Calculations on the band of the wag of CH2 bonded to C and N (mixed with the umbrella of CH3 bonded to C; one mode per cell) at the reacting site after the step Si-H* + Hf(NEtMe)4 → Si-NEtMe* + HfH(NEtMe)3 on H-passivated Si(100)-2×1 surface made up of H–Si–Si–H dimers (1.2 nm² cell) with rev-vdW-DF2 (remark: the product may have lower forms) yield a harmonic wavenumber of 1338 cm-1.
Calculations on Fe_Ga in β-Ga2O3 (octahedral Ga site, neutral, 5 unpaired electrons, 1e20 defects/cm³, averaged over directions) with HSE06 (partly with r2SCAN force constants) + T-matrix and Boltzmann transport (remark: the same calculation in r2SCAN missed its lab check; leaves out scattering by the defect's spin or reorientation; the change in the bonds probably reaches beyond the atoms calculated; probably a little high, from the phonon mesh) yield a reduction of the lattice thermal conductivity at 300 K of 0.54 % and an added thermal resistivity at 300 K of 0.34 m K/kW.
With r2SCAN, we obtain for C on Si's site next to P on Si's site in beta-Si3N4 in P63/m (charge -1, C1 symmetry) a bond length P-N (the shortest at the defect) of 1.536 Å, a mean distance from C to 3 N neighbours (for the defect's C) of 1.518 Å and a net spin moment of 0 μB.
Calculations on F_i in cubic AuAl2 in Fm-3m (most stable site, F next to 2 Al) with r2SCAN yield a shortest F-Al distance of 1.81 Å and a distance of F from the nearest ideal Al site of 1.52 Å.
With r2SCAN+rVV10, we obtain for layered hexagonal (held flat) AlN with Sc on 8.33% of the cation sites (clamped to the wurtzite phase's (0001) plane at -2% biaxial strain, one quasi-random Al44Sc4N48 cell) an effective coordination number of Al of 3.2, a mean bond length of Al of 1.777 Å, an effective coordination number of Sc of 4.0, a mean bond length of Sc of 1.978 Å, an effective coordination number of N of 3.2 and a mean bond length of N of 1.786 Å.
With r2SCAN+rVV10//rev-vdW-DF2, we obtain for SiFI3/IrSi(011), Si-terminated, axes b < a < c (remark: the same calculation in rev-vdW-DF2 missed its lab check on binding energies; some starts fell apart, so it may be short-lived) a harmonic free energy of adsorption at 10 Pa (200 °C) of 0.44 eV, a harmonic free energy of adsorption at 10 Pa (300 °C) of 0.70 eV and a harmonic free energy of adsorption at 10 Pa (400 °C) of 0.96 eV.
Calculations on gaseous SiF3I⁻ (doublet, anion of: trifluoroiodosilane) with ωB97X-D3(BJ) yield a largest F-Si-I angle of 157 degrees.
With ωB97M-V//ωB97X-D3(BJ), we obtain for the gas-phase reaction Hf(CH3)2Cp2 + SiH3NHSiH3 → Hf(N(SiH3)2)(CH3)2Cp + CpH (second reactant: a molecular model of an imide bridge; surface modeled: silicon nitride) a Eckart tunneling factor at the highest transition state (100 °C) of 3.3, a Eckart tunneling factor at the highest transition state (200 °C) of 2, a Eckart tunneling factor at the highest transition state (300 °C) of 1.6 and a Eckart tunneling factor at the highest transition state (400 °C) of 1.4.
With ωB97M-V//ωB97X-D3(BJ), we obtain for the gas-phase dissociative electron attachment e⁻ + Ru(PhEt)(C4H6) → Ru(C4H6)⁻ + PhEt (PhEt: ethylbenzene, ligand: butadiene) (remark: not checked against measurements) a thermochemical threshold energy at 0 K of 2.83 eV.
With rev-vdW-DF2, we obtain for the reaction Rh(C2H4)2(acac)* + O* → Rh(CH3C(O)CHC(CH2)O)(C2H4)2* + OH* on Rh(111) (acac: acetylacetonate) a C-H distance in the transition state (breaking bond) of 1.44 Å, a H-O distance in the transition state (forming bond) of 1.18 Å, a magnitude of the transition state's imaginary frequency (rigid slab) of 1151 cm-1, a net Bader charge on the adsorbate in the transition state of -0.90 e and a zero-point correction to the forward barrier of -0.14 eV.
With harmonic transition-state theory on optB88-vdW//rev-vdW-DF2, we obtain for the F-transfer step from adsorbed CH3F to the Mo(111) surface, CH3F* → CH3* + F* (remark: the same calculation in rev-vdW-DF2 missed its lab check on barriers) a log10 of the forward rate constant in s⁻¹ (200 °C) of 5.6, a log10 of the forward rate constant in s⁻¹ (300 °C) of 6.7, a log10 of the forward rate constant in s⁻¹ (400 °C) of 7.4, a log10 of the backward rate constant in s⁻¹ (300 °C, per site at unit coverages) of -12.2 and a log10 of the reaction probability per collision from the gas (300 °C) of -4.3.
With PBEsol on r2SCAN geometries, we obtain for glide on (111) with slip vector 1/2[1-10] in cubic Pt in Fm-3m (remark: not checked against measurements) a unstable stacking fault energy (also relaxed sideways) of 326 mJ/m².